DFT results

| crystal | space group | system | theory | result |
|---|---|---|---|---|
| CdHgTe2 (11-20) surface | P3m1, trigonal | thickness t = 11.5 Å | HSE03 | computed smallest direct gap 1.439 eV |
| Al5PSb4 | I-4 | - | DFT-r2SCAN | computed smallest direct gap 1.839 eV |
| Pb4SSeTe2 | Cm | (010) surface, 6.6 Å film | sX-LDA | computed smallest direct gap 0.812 eV |
| HfKO3 (010) surface | C2/c, monoclinic | thickness t = 11.4 Å | HSE12s | computed smallest direct gap 1.067 eV |
| AgBaFSe (100) surface | P4/nmm, tetragonal | thickness t = 6.5 Å | DFT-HSE06 | computed smallest direct gap 1.812 eV |
| uranium difluoride dioxide | R-3m, rhombohedral | atomically thin sheet, thickness of 3 layers | HSE06+D3(BJ) | computed smallest direct gap 5.020 eV; hole mass (harmonic mean over directions) 5.215 m_e |
| CaCl2I2Rb2 (100) surface | I4/mmm, tetragonal | thickness t = 13.3 Å | DFT-HSE06 | computed smallest direct gap 4.641 eV |
| AsCuO4 (110) surface | I41md, tetragonal | thickness t = 4.5 Å | DFT-HSE06 | computed smallest direct gap 2.352 eV |
| AsIrTe (001) surface | P21/c, monoclinic | thickness t = 15.5 Å | DFT-HSE06 | computed smallest direct gap 0.907 eV |
| As2In5P2Sb (010) surface | Cm, monoclinic | thickness t = 6.5 Å | HISS | computed smallest direct gap 1.610 eV |
| Al2Ga2NP3 (010) surface | Cm, monoclinic | thickness t = 3.7 Å | DFT-HSE06 | computed smallest direct gap 3.309 eV |
| platinum disulphide | Pbca, orthorhombic | atomically thin sheet, thickness of 3 layers | SCAN+rVV10 | computed smallest direct gap 1.828 eV |